Computed values

## tetragonal Sc2HfTiRu2Co2 [P4mm], (1,1) superlattice
r²SCAN results
average volume per atom: 16 Å³ per atom